Within r²SCAN+rVV10, Mg,Nb-codoped polar orthorhombic ZrO$_2$ (Pca2₁) with 6.25% Mg and 12.5% Nb on the cation sites (zero stress, single Zr$_{26}$Nb$_4$Mg$_2$O$_{64}$ SQS, lowest-energy unconstrained switching path found, 32 f.u. reversed) is found to have a volume per cation site (at the transition state) of 33.43 Å³ and a calculated band gap (at the transition state) of 3.53 eV.

Within r²SCAN+rVV10, Sc,W-codoped polar orthorhombic HfO$_2$ (Pca2₁) with 12.5% Sc and 6.25% W on the cation sites (zero stress, single Hf$_{26}$Sc$_4$W$_2$O$_{64}$ SQS, lowest-energy unconstrained switching path found, 32 f.u. reversed) is found to have a volume per cation site (at the transition state) of 33.36 Å³ and a calculated band gap (at the transition state) of 3.08 eV.

Within r²SCAN+rVV10, yttrium and tantalum co-doped HfO$_2$, antipolar orthorhombic phase (Pbca), at 6.25% and 6.25% of cation sites, respectively (in-plane lattice fixed to the polar phase's (001) plane at 0% biaxial strain, most stable orientation of this phase, one Hf$_{28}$Y$_2$Ta$_2$O$_{64}$ special quasirandom structure) is found to have a volume per cation site of 32.99 Å³ and a mean in-plane stress (positive if tensile) of -0.6 GPa.

Ca and Sn co-doped wurtzite AlN (8.33% and 8.33% of cation sites, respectively) (fully relaxed, one Al$_{40}$Ca$_4$Sn$_4$N$_{48}$ SQS, uniform switching through the layered hexagonal (P6_3/mmc) structure) was studied in r²SCAN+rVV10, where its volume per cation site (at the transition state) equals 21.21 Å³, its c/a ratio (at the transition state) equals 1.274 and its calculated band gap (at the transition state) equals 2.41 eV.

rock salt Al0.67Sc0.33N with Zn on 4.17% of the cation sites and O on 4.17% of the anion sites (stress-free, one quasi-random Al30Sc16Zn2N46O2 cell) was studied in r²SCAN+rVV10, where its volume per cation site equals 18.84 Å³.

Be/Ti co-substituted AlN in the layered hexagonal phase, kept flat, with cation-site fractions of 25% and 25%, respectively (σ = 0, single SQS configuration, Al$_{24}$Be$_{12}$Ti$_{12}$N$_{48}$) was studied in r²SCAN+rVV10, where its volume per cation site equals 19.30 Å³ and its c/a ratio equals 1.306.

Ti:HfO$_2$ in the antipolar Pbca phase, 12.5 cation% Ti (in-plane lattice fixed to the polar phase's (001) plane at +2% biaxial strain, most stable orientation of this phase, one Hf$_{28}$Ti$_4$O$_{64}$ special quasirandom structure) was studied in r²SCAN+rVV10, where its volume per cation site equals 32.92 Å³ and its mean in-plane stress (positive if tensile) equals 8.0 GPa.

Within r²SCAN+rVV10, antipolar orthorhombic (Pbca) HfO2 with Sn on 6.25% of the cation sites (clamped to the polar phase's (111) plane at -2% biaxial strain, in its own lowest orientation, one quasi-random Hf30Sn2O64 cell) is found to have a volume per cation site of 32.19 Å³ and a mean in-plane stress (positive if tensile) of -8.1 GPa.

Within r²SCAN+rVV10, Hf$_{0.5}$Zr$_{0.5}$O$_2$ (Pca2₁) doped with Ti at 12.5% of the cation sublattice ((111) film with ε$_{xx}$ = ε$_{yy}$ = +2% in the film plane, one Hf$_{14}$Zr$_{14}$Ti$_4$O$_{64}$ SQS supercell, homogeneous reversal, former spacer layers carrying the polarization afterwards and former polar layers acting as spacers) is found to have a volume per cation site (at the transition state) of 34.95 Å³ and a calculated band gap (at the transition state) of 3.72 eV.

cubic rocksalt (B1) GaN with beryllium and titanium substituting 16.7% and 16.7% of the cations, respectively (σ = 0, single SQS configuration, Ga$_{32}$Be$_8$Ti$_8$N$_{48}$) was studied in r²SCAN+rVV10, where its volume per cation site equals 18.60 Å³.

Ca/Ti co-substituted GaN in the layered hexagonal phase, kept flat, with cation-site fractions of 8.33% and 8.33%, respectively (epitaxial constraint: wurtzite-phase (0001), biaxial strain -2%, single quasirandom configuration, Ga$_{40}$Ca$_4$Ti$_4$N$_{48}$) was studied in r²SCAN+rVV10, where its volume per cation site equals 22.93 Å³, its c/a ratio equals 1.656 and its mean in-plane stress (positive if tensile) equals -25.5 GPa.

Within r²SCAN+rVV10, Mg-W codoped zincblende AlN with 6.25% and 2.08% of the cations replaced, respectively (σ = 0, single SQS configuration, Al$_{44}$Mg$_3$WN$_{48}$) is found to have a volume per cation site of 21.21 Å³.